Li6Ir2Ge (R-3m); r2SCAN meta-GGA; hyperbolic bandwidth 0.48 eV; mean interband ε″ (800–2500 nm) 13
Y3AuAl2 (P4/mmm); r2SCAN meta-GGA; hyperbolic bandwidth 0.00 eV; mean interband ε″ (800–2500 nm) 29
La3SbSe2 (Immm); r²SCAN+rVV10; hyperbolic bandwidth 0.00 eV; mean interband ε″ (800–2500 nm) 1.9
Ca5In3 (P-62m); r2SCAN meta-GGA; hyperbolic bandwidth 0.00 eV; mean interband ε″ (800–2500 nm) 36